Simulation summary

Task: estimate the DFT-r2SCAN result for CuP2 (C2/c).
Answer: states at the Fermi level 0.36 per eV per atom

Q: What does r2SCAN+rVV10 give for K₂Cu₂CrTe₄ (C2/m)?
A: The states at the Fermi level is 0.27 per eV per atom.

Task: estimate the DFT-r2SCAN result for HfMnRu₂ (P4/mmm).
Answer: states at the Fermi level 0.45 per eV per atom

Task: estimate the DFT-r2SCAN result for Ta2V4Si3C3 (C2/c).
Answer: states at the Fermi level 0.54 per eV per atom

Task: estimate the DFT-r2SCAN result for Ba3Pt4In4 (Immm).
Answer: states at the Fermi level 0.37 per eV per atom

Task: estimate the DFT-r2SCAN result for Sr3Co4Si4 (I-43m).
Answer: states at the Fermi level 0.55 per eV per atom

Q: What does DFT-r2SCAN give for Sc₅Bi₂As (Pnma)?
A: The states at the Fermi level is 0.72 per eV per atom.

Q: What does DFT-r2SCAN give for Nb₂IrPd₂ (Immm)?
A: The states at the Fermi level is 0.81 per eV per atom.

Task: estimate the DFT-r2SCAN result for LiRuO₂ (Pnnm).
Answer: states at the Fermi level 0.39 per eV per atom

Task: estimate the DFT-r2SCAN result for PdAu6 (P4/mmm).
Answer: states at the Fermi level 0.28 per eV per atom

Task: estimate the DFT-r2SCAN result for SrCu₂InS₄ (I-42m).
Answer: states at the Fermi level 0.44 per eV per atom

Task: estimate the DFT-r2SCAN result for ScMgZn₁₁ (C2/m).
Answer: states at the Fermi level 0.20 per eV per atom